{"compound": "Hf(OH)3-NHHf(OH)3 + HF reaction in water (Hf–N cleavage, cluster model of an oxidized Hf nitride surface)", "system": "3 added explicit waters, c(etchant) = 1 mol/L, via initial addition of the new group to the metal", "method": "PBE0-D3(BJ)/SMD//B3LYP-D4", "remark": "this method missed its lab check; includes the metal's uptake of water; the metal may hold too few waters; forms with a further bridge, which can be much lower, were left out", "Gibbs energy of the intermediate relative to the separated reactants (with the bond whole and a new group other than water on the metal, 25 °C) [kJ/mol]": -184.6}
{"compound": "RuF3(ads) → RuF2(ads) + F(ads) on RuAl(110) with mixed Al/Ru termination", "method": "rev-vdW-DF2", "remark": "this method missed its lab check; further bonds break past the saddle", "activation barrier from the adsorbed reactant [eV]": 0.59}